Computed values

Ge5 Si4 Sn3 (Cm), substitutional carbon impurity at the germanium site (CGe) (site 5 of 5), 1 in 15 by HSE06 hybrid DFT (remark: doubtful) → ΔE_sub 2.32 eV
Pt2Al (Fm-3m), Ir substituting for Pt, 1 in 16 by r2SCAN+SOC (remark: doubtful: it includes the strain energy of another functional's geometry) → ΔE_sub 1.02 eV
ordered In0.75Ga0.25S (P2/m), substitutional arsenic impurity at the sulfur site (AsS) (site 1 of 4), 1 in 16 by DFT (PBEsol) (remark: doubtful: it relaxed to a cell whose proportions differ from the given one's by over 8%) → ΔE_sub 1.72 eV
InGaPSb (P3m1), Si substituting for P, 1 in 9 by r2SCAN meta-GGA → ΔE_sub 1.39 eV
Ag2 S1 Sn1 Te3 Zn1 (Cm), substitutional iodine impurity at the tellurium site (ITe) (site 2 of 2), 1 in 12 by HSE06 hybrid DFT (remark: doubtful: it includes the strain energy of another functional's geometry) → ΔE_sub 0.29 eV
GeS2 (germanium disulfide) (Fdd2), substitutional titanium impurity at the germanium site (TiGe) (site 1 of 2), 1 in 12 by vdW-DF3-opt1 (remark: doubtful: it includes the strain energy of another functional's geometry) → ΔE_sub -2.49 eV
TiMo5IrAg intermetallic (Pmm2), substitutional platinum impurity at the silver site (PtAg), 1 in 4 by MACE-MPA-0 (machine-learned potential) → ΔE_sub -2.21 eV
Si2N2O (disilicon dinitride oxide) (Cmc21), substitutional gold impurity at the silicon site (AuSi), 1 in 16 by HSE06 hybrid DFT → ΔE_sub 11.01 eV
Ge1 Si1 Ti2 V2 (P4mm), substitutional hafnium impurity at the vanadium site (Hf_V), 1 in 8 by PET-OMat-S (machine-learned potential) → ΔE_sub 0.81 eV
SnB2TiO6 (R-3), V substituting for Ti, 1 in 4 by HSE06 hybrid DFT (remark: doubtful: it includes the strain energy of another functional's geometry) → ΔE_sub 2.16 eV
As1 In4 N2 Sb1 (Pmm2), substitutional sulfur impurity at the arsenic site (SAs), 1 in 4 by DFT (PBEsol) → ΔE_sub -1.25 eV
ScHf4Zn5 (P4/mmm), W substituting for Sc, 1 in 4 by PET-OMat-S (machine-learned potential) → ΔE_sub 2.08 eV
C14 NbCo2 (P63/mmc), Fe substituting for Co (site 1 of 2), 1 in 24 by PET-OMat-S (machine-learned potential) → ΔE_sub -0.02 eV
S1 Se1 W1 (P-6m2), substitutional nitrogen impurity at the sulfur site (NS), 1 in 8 by rev-vdW-DF2 → ΔE_sub 1.60 eV
B6PAs3Sb2 (P3m1), Se substituting for As (site 1 of 3), 1 in 12 by BEEF-vdW (remark: doubtful: it includes the strain energy of another functional's geometry) → ΔE_sub 1.70 eV
CuPN2 (I-42d), Cl substituting for N, 1 in 16 by DFT (PBEsol) → ΔE_sub 4.59 eV
silver thallium iodide (AgTl2I3) (R-3), substitutional chlorine impurity at the iodine site (ClI) (1-fold site), 1 in 18 by mBEEF (remark: doubtful: it includes the strain energy of another functional's geometry) → ΔE_sub -0.51 eV
IrPtNi4Al6 intermetallic (P1), substitutional germanium impurity at the aluminum site (GeAl) (site 4 of 6), 1 in 18 by PET-OMAD-S (machine-learned potential) → ΔE_sub 1.35 eV
Sc7Te (Cmcm), Cl substituting for Te, 1 in 4 by HSE06 hybrid DFT (remark: doubtful: it includes the strain energy of another functional's geometry) → ΔE_sub 0.64 eV
hafnium tin selenide (HfSn2Se6), substitutional scandium impurity at the hafnium site (ScHf) in a sheet, 1 in 4 by DFT (PBEsol) → ΔE_sub 0.08 eV
cesium silver iodide (Cs4AgI3) (Cmmm), substitutional tellurium impurity at the iodine site (TeI) (site 2 of 2), 1 in 12 by r2SCAN+D4 (remark: doubtful: it includes the strain energy of another functional's geometry) → ΔE_sub 2.64 eV
platinum germanide (Pt3Ge2) (Cmcm), substitutional tantalum impurity at the germanium site (TaGe) (7-fold site), 1 in 12 by optPBE-vdW (remark: doubtful: it includes the strain energy of another functional's geometry) → ΔE_sub 0.26 eV
zirconium cobalt boride (Zr2Co6B) (Fm-3m), substitutional nickel impurity at the cobalt site (NiCo), 1 in 24 by r2SCAN meta-GGA → ΔE_sub -0.26 eV
ordered NbAs0.25P0.75 (Pmm2), substitutional molybdenum impurity at the niobium site (MoNb) (site 1 of 6), 1 in 16 by DFT (PBEsol) → ΔE_sub 0.72 eV
Ag1 B1 S2 (R3c), substitutional arsenic impurity at the sulfur site (AsS) (4-fold site), 1 in 12 by r2SCAN meta-GGA → ΔE_sub 2.09 eV
SrZrO3 (SZO) (Pnma), substitutional hafnium impurity at the strontium site (HfSr), 1 in 8 by PET-OMat-S (machine-learned potential) → ΔE_sub 3.23 eV
L12 NbIr3, substitutional tantalum impurity at the iridium site (TaIr), 1 in 24 by HSE06 hybrid DFT → ΔE_sub 0.89 eV
ScTl2SbTe4 (P2/m), Hg substituting for Tl (site 1 of 2), 1 in 8 by PET-MAD-S 1.6 (machine-learned potential) → ΔE_sub 0.71 eV
C1 Hf1 Nb1 S1 (P-6m2), substitutional tantalum impurity at the niobium site (TaNb), 1 in 8 by rev-vdW-DF2 (remark: doubtful: it includes the strain energy of another functional's geometry) → ΔE_sub 0.08 eV
La6Ir2CoAu (R3), Pt substituting for Ir (next to 1 Co and 6 La), 1 in 6 by HSE06 hybrid DFT (remark: doubtful: it includes the strain energy of another functional's geometry) → ΔE_sub -0.72 eV
ordered Mg0.2Zn0.8O (R3m), substitutional chlorine impurity at the oxygen site (ClO) (site 2 of 5), 1 in 20 by MACE-MPA-0 (machine-learned potential) → ΔE_sub 1.95 eV
Hf3Zr4N7 (R3), S substituting for N (site 2 of 3), 1 in 14 by HSE06 hybrid DFT (remark: doubtful: it includes the strain energy of another functional's geometry) → ΔE_sub 2.43 eV